Cu2 Se3 Si1 (Imm2)
functional: r2SCAN
net magnetization: 0.00 μB per atom

Ba2 O10 Ru3 (C2/m)
functional: r2SCAN
net magnetization: 0.01 μB per atom

Cu2 S1 Se2 Si1 (Cmc2_1)
functional: r2SCANh
net magnetization: 0.00 μB per atom

YIn11Mo12O48 (Cmmm)
functional: r2SCAN+U
remark: the magnetic order is undecided
net magnetization: 0.08 μB per atom

zinc-blende CdSe (F-43m)
functional: r2SCAN
net magnetization: 0.00 μB per atom

Nb1 S1 Se1 (P-3m1)
functional: rev-vdW-DF2
net magnetization: 0.00 μB per atom

O4 Ti1 V2 (Cmmm)
functional: r2SCAN+U
net magnetization: 0.00 μB per atom

La2SnO5 (Pnma)
functional: r2SCAN
net magnetization: 0.00 μB per atom

ScCu2Zn (P63/mmc)
functional: r2SCAN
net magnetization: 0.00 μB per atom

Bi1 In7 S48 Sb24 (Cm)
functional: HSE06+D3
net magnetization: 0.00 μB per atom

TaRu7 (P-6m2)
functional: BEEF-vdW
net magnetization: 0.00 μB per atom

NaMgFe(SO4)3 (R3c)
functional: r2SCAN+U
net magnetization: 0.00 μB per atom